Computed values

## Sn2 Te3 in R-3m, rhombohedral
LDA results
near-Fermi-level density of states (DOS, window half-width ≈ 0.2 eV): 0.496 states/eV per atom

## Al1 Au2 Zr1 in P63/mmc, hexagonal, -2.4% biaxial (0001) strain at constant perpendicular cell length
LAK results
near-Fermi-level density of states (DOS, window half-width ≈ 0.2 eV): 0.503 states/eV per atom

## Cl6 Cu1 Na2 Sn1 in R3, rhombohedral, at 2 GPa
r2SCAN results
near-Fermi-level density of states (DOS, window half-width ≈ 0.2 eV): 0.205 states/eV per atom

## La2NiVO6 in R-3
MVS results
near-Fermi-level density of states (DOS, window half-width ≈ 0.2 eV): 0.540 states/eV per atom
near-E_F spin polarization: -100 %
highest spin magnetic moment among all atomic sites: 1.626 μ_B

## Cu2 Ge1 Hg1 Se3 Te1 in Cm, monoclinic, +2.4% [010] uniaxial strain
vdW-DF-cx results
near-Fermi-level density of states (DOS, window half-width ≈ 0.2 eV): 0.070 states/eV per atom

## Hf2 Se3 in C2/m, monoclinic
r2SCAN results
near-Fermi-level density of states (DOS, window half-width ≈ 0.2 eV): 0.429 states/eV per atom
Hill shear modulus: 45.11 GPa
E_Hill: 112.8 GPa
Poisson's ratio (Voigt–Reuss–Hill average): 0.251
longitudinal sound velocity v_l (polycrystalline): 3.936 km s⁻¹
isotropic aggregate V_S: 2.270 km s⁻¹

## B2 CoFe in Pm-3m, cubic, biaxially strained by +3% in the (110) plane
PBEsol results
near-Fermi-level density of states (DOS, window half-width ≈ 0.2 eV): 0.806 states/eV per atom
average v_F: 3.613 10⁵ m/s
near-E_F spin polarization: -62.35 %
highest spin magnetic moment among all atomic sites: 2.749 μ_B
MAE per atom (> 0 for easy axis): -0.049 meV per atom
K_u: -0.684 MJ/m³
expt.: unstrained Fe0.5Co0.5 (alloy): magnetic anisotropy constant = -0.0068 MJ/m³ (293 K, K1); unstrained CoFe (Pm-3m): ordered moment = 2.9 μB (for Fe)

## Cu2 Nb1 in I4/mmm, tetragonal, at the lattice parameters of MoCu2
LDA results
near-Fermi-level density of states (DOS, window half-width ≈ 0.2 eV): 0.611 states/eV per atom
average v_F: 6.115 10⁵ m/s